Calculated properties

| Crystal | Symmetry | Theory | Remark | Enthalpy of mixing ΔH_mix from the Fm-3m end members KI and KF [meV atom⁻¹] |
|---|---|---|---|---|
| K4I3F | #221 | PBE+D3(BJ) | doubtful: the cell and its end members may not have kept one structure | 165.4 |